formula; space group; case; method; remark; result
dissociation of adsorbed CH₃OH into adsorbed CH₃O and H on Ni/Si-terminated NiSi(010) (b < a < c setting); -; -; harmonic transition-state theory on r²SCAN+rVV10//rev-vdW-DF2; the same calculation in rev-vdW-DF2 missed its lab check on barriers; "decadic logarithm of the forward rate coefficient in s⁻¹ at 200 °C 12.8; decadic logarithm of the forward rate coefficient in s⁻¹ at 300 °C 12.8; decadic logarithm of the forward rate coefficient in s⁻¹ at 400 °C 12.8; 300 °C reverse rate constant per site at unit coverages, log10(k/s⁻¹) 2.5; reactive sticking coefficient at 300 °C (log10) 0.0"
Ag ad-cluster of 6 atoms on Ta(110); -; unreacted with the surface; r²SCAN+rVV10; this method missed its lab check; energy of the heaped or upright form less the flat-lying form 1.06 eV
free-standing (001) slab of polar orthorhombic (Pca21) Hf₀.₅Zr₀.₅O₂ with 6 cation layers; -; each surface takes up 2 HCl per 26 Å² cell, polar direction c, Hf and Zr ordered in alternate layers, face polarities refer to the film as cut; HSE06 on r²SCAN+rVV10 geometries; "not checked against measurements; the film left that phase as it relaxed, and what it became depends on the search; rough, as the bare film leaves this phase"; total-energy change on adsorption per HCl added to the pristine slab (negative if stabilizing) -1.226 eV
Ga dangling bond back-bonded to three N atoms near the interface of SiO₂ on the polar faces of Al₀.₂₅Ga₀.₇₅N; -; 0.6 Å into the Al0.25Ga0.75N from interface 1, the metal face, (0001), of Al0.25Ga0.75N against SiO2, total charge 0, reaction: Ga• + H2O → Ga-OH + H; r²SCAN; "one path at one site in one model; the released atom ends up bonded, not free; may include a change elsewhere in the stack; the products have a lower arrangement; not checked against measurements"; reverse barrier 0.04 eV
P21/c monoclinic phase of Hf₀.₅Zr₀.₅O₂ with La dopants on 6.25% of cation sites and Ta co-dopants on 6.25%; -; fully relaxed, single Hf₁₄Zr₁₄La₂Ta₂O₆₄ SQS; HSE06 on r²SCAN+rVV10 geometries; not checked against measurements; total energy relative to the ferroelectric orthorhombic phase (Pca21) -46.3 meV per formula unit
an isolated pair of neutral Rb and Mo atoms; -; lowest electronic state found, relative to the separate atoms; scalar-relativistic PBE0; not checked against measurements; "pair potential V(r) at r = 0.8 Å 481.2 eV; pair potential V(r) at r = 0.9 Å 308.9 eV; pair potential V(r) at r = 1 Å 199.5 eV; pair potential V(r) at r = 1.1 Å 130.2 eV; pair potential V(r) at r = 1.2 Å 86.14 eV; pair potential V(r) at r = 1.3 Å 57.28 eV"
single Au adatom on bare α-quartz SiO2(0001), closed by siloxane bridges; -; -; transition-state theory on r²SCAN+rVV10; "this method missed its lab check on barriers; the prefactor is assumed, and may be tenfold off; only a scale, as the barrier is under 3 kT"; "k_hop per path along the easiest direction (T = 25 °C) 4.9e+11 s⁻¹; k_hop per path along the easiest direction (T = 100 °C) 1e+12 s⁻¹; k_hop per path along the easiest direction (T = 250 °C) 2.6e+12 s⁻¹; k_hop per path along the easiest direction (T = 400 °C) 4.6e+12 s⁻¹"
a-InGaZnO (In:Ga:Zn = 2:1:2); -; "O atom (bonded to 2 In and 1 Zn; 3.11 Å from the defect) at an O vacancy (charge 0; the missing O was bonded to 1 In, 1 Ga and 1 Zn; nearest metals Zn at 1.7 Å, In at 1.8 Å, Ga at 2.4 Å, Zn at 2.9 Å and In at 3.2 Å)"; r²SCAN; "not checked against measurements; a learned potential made the glass; with the core hole its sign may differ"; "initial-state O 1s binding energy relative to the average for oxygen in the defect-free film -0.47 eV; initial-state contribution to the O 1s binding energy shift, referenced to the same atom with no defect present -0.24 eV"
InGaZnO₄ (space group R3m) doped with 3.1×10²¹ cm⁻³ Sr on 25% of the Zn sites; -; ordered uncharged dopants in a crystal with separate gallium and zinc layers, r2SCAN-optimized lattice of the undoped material, spin-orbit effects ignored; LAK on r²SCAN geometries; not checked against measurements; number of free carriers per dopant atom in the host bands 0.00
α-Al₂O₃; -; carbon–nitrogen complex (C_O–N_O), charge +1, spin 1, about C1 symmetry, nucleus: N with 1 C at 1.37 Å and 3 Al at 1.90 to 2.05 Å, part of the defect, 1.37 Å from the atom with the most spin; PBEsol on HSE06 geometries; the ground state is unsure; "isotropic part of the nitrogen-14 hyperfine tensor 0.46 MHz; ¹⁴N anisotropic hyperfine constant b (A∥ = a + 2b) 4.98 MHz; ¹⁴N NQCC 1.64 MHz; atomic spin population (Voronoi partitioning) 0.369 electrons"
Bi_S in free-standing monolayer 1T-SnS₂; -; -; r²SCAN+rVV10; "the same atoms are lower as another defect; such values missed their lab check"; "(+2/+1) defect level above the top of the valence band -0.11 eV; (+2/+1) defect level below the bottom of the conduction band 2.06 eV; vacuum-referenced (+2/+1) charge transition level -7.22 eV"
Pd (single atom) / free-standing pristine 1L GaS; -; -; HSE06+rVV10 on r²SCAN+rVV10 geometries; not checked against measurements; activation energy for penetration of the sheet from its lowest-energy site 1.55 eV
(111)-oriented bixbyite In₂O₃ with a clean surface; -; reaction InCl3(PMe3)* + 3 H* (on O) → In vacancy holding 3 H + InCl3(PMe3)(g) at a top In atom (originally bonded to 5 O), 1.78 nm² supercell; rev-vdW-DF2//r²SCAN+rVV10; "not checked against measurements; a state may be metastable; the last uptake includes an O atom's return to its site"; ΔE_des of the etch product 2.16 eV
Ge-doped 3C-SiC (F-43m) with 3.7% of the C sites substituted (1.8×10²¹ cm⁻³); -; regularly spaced neutral dopants, constrained to the pristine r2SCAN cell, no SO coupling; TASK on r²SCAN geometries; not checked against measurements; "host-core-aligned shift of the conduction band minimum (CBM) with doping -0.031 eV; CBM spectral weight 97 %; Ge share of the CB edge 3.3 %"
substitutional tungsten on an ruthenium site in a-Ru₅₀Ta₅₀; -; sample mean, one value per site; r²SCAN; "not checked against measurements; a learned potential made the glass; only 2 sites gave a value"; ΔE_sub, reference: bulk W, bulk Ru 0.85 eV
β-Ga₂O₃; C2/m, #12; silicon dopant on a gallium site, tetrahedral Ga position, defect charge +1, defect conc. 1E20/cm³, carrier–phonon scattering omitted, directional avg.; PBEsol (partly with r²SCAN force constants) + T-matrix and Boltzmann transport; "the same calculation in r2SCAN missed its lab check on dopants that give free carriers; the defect's scattering is probably a little low"; "lattice thermal conductivity κ_L at 200 K 24.1 W m⁻¹ K⁻¹; lattice thermal conductivity κ_L at 400 K 11.3 W m⁻¹ K⁻¹; lattice thermal conductivity κ_L at 600 K 7.47 W m⁻¹ K⁻¹"
BN; F4̄3m, #216; beryllium replacing boron at the intrinsic stacking fault on the (111) plane, in the q = -1 charge state; HSE06 on r²SCAN geometries; not checked against measurements; dopant segregation energy at the site closest to the fault plane, taken from the side of the polar fault with the lower dopant energy, negative values meaning segregation is favored -0.055 eV
a-InGaZnO₄ at a low density of 5.53 g/cm³; -; "O atom (bonded to 1 Ga and 2 Zn; to 1 Ga and 3 Zn without the defect; 2.86 Å from the defect) at interstitial H (charge -1; as a hydroxyl; nearest metals Zn at 2.3 Å, Zn at 2.4 Å, Ga at 3.0 Å, In at 3.0 Å and Zn at 3.0 Å)"; r²SCAN; "not checked against measurements; a learned potential made the glass; metals trap two of the electrons, and in HSE06 such forms are almost never as stable as charge +1; includes a lasting rearrangement of the glass; without the cell's charged background, about 0.2 eV higher per unit of positive charge; with the core hole its sign may differ"; "initial-state O 1s binding energy relative to the average for oxygen in the defect-free film -0.31 eV; initial-state contribution to the O 1s binding energy shift, referenced to the same atom with no defect present 0.16 eV"
isolated K atom on free-standing monolayer 1H-MoS₂ containing a tilt grain boundary of misorientation angle 21.8° made of 5- and 7-membered rings with S-S homoelemental bonds; -; -; rev-vdW-DF2 on r²SCAN+rVV10 geometries; the same calculation in r2SCAN+rVV10 missed its lab check; "binding energy at the most stable site, relative to the free atom (positive = bound) 2.72 eV; E_TS (through-sheet penetration, free atom = 0) 3.81 eV; ΔE_min (ref. adatom on pristine sheet) -1.10 eV; energy of the penetration transition state referenced to the adatom on the pristine sheet 5.42 eV"
a-Ga-Zn-O (cation ratio Ga:Zn = 1:1); -; "Zn atom (with a share of the trapped electrons; neighbours O at 1.96, 2.01 and 2.21 Å; nearest metal Ga at 2.38 Å; 1.82 Å from the defect) at an O vacancy holding one H (charge -1; as H on metal; the missing O was bonded to 2 Ga and 2 Zn; nearest metals Ga at 1.3 Å, Zn at 1.8 Å, Zn at 2.1 Å, Zn at 3.2 Å and Zn at 3.4 Å)"; HSE06 ΔSCF on r²SCAN geometries; "not checked against measurements; a learned potential made the glass; metals trap two of the electrons, and in HSE06 such forms are almost never as stable as charge +1; without the cell's charged background, about 0.2 eV higher per unit of positive charge"; Zn 2p core-level binding energy shift relative to the Zn average in the defect-free film -0.55 eV
SiCl₃F* → SiCl₃* + F* on the Mo/Si-terminated (110) surface of tetragonal MoSi₂; -; -; harmonic transition-state theory on r²SCAN+rVV10//rev-vdW-DF2; "the same calculation in rev-vdW-DF2 missed its lab check on barriers; only an estimate, as no saddle converged"; "decadic logarithm of the forward rate coefficient in s⁻¹ at 200 °C 1.8; decadic logarithm of the forward rate coefficient in s⁻¹ at 300 °C 3.7; decadic logarithm of the forward rate coefficient in s⁻¹ at 400 °C 5.1; 300 °C reverse rate constant per site at unit coverages, log10(k/s⁻¹) 7.3; reactive sticking coefficient at 300 °C (log10) 0.0"
Al at the symmetric (112̄2)[11̄00] tilt GB in Ru (hcp); -; substitutional at Ru site, 4.23 solute atoms/nm²; PBEsol + Landauer transport; "the same calculation in r2SCAN missed its lab check on pure metals' clean boundaries; may not be converged"; "added area-specific resistance vs. the undoped boundary 0.235 fΩ m²; RA product 0.629 fΩ m²; average probability of electron reflection 51.2 %; Landauer–Büttiker conductance per unit area 0.8146 ×10¹⁵ S/m²"
Rh self-diffusion along the coincidence interface of Rh(111) with Ti(0001); -; 16:13 interface supercell, azimuthal rotation 13.9°, misfit strain of 1.6% and 1.6% taken up by Ti; r²SCAN; "this method missed its lab check; an idealized interface; metastable, as the host can rebuild around the defect; the defect probably lies lower away from the interface"; E_f(Rh_i) 0.63 eV
β-Si3N4(0001) with 6.0 NH2 and 6.0 NH per nm²; -; "band of the C-H stretch of CH3 bonded to N (the highest in wavenumber of 3 such; one mode per cell) at the reacting site after the step N-H* + HfCp(NMe2)3 → N-Hf(C5H5)(NMe2)2* + HNMe2, 1.5 nm² cell"; GGA-PBEsol; "not checked against measurements; the product may have lower forms; rough, from few k-points"; total in-plane IR intensity per cell (both components added) 0.9 km/mol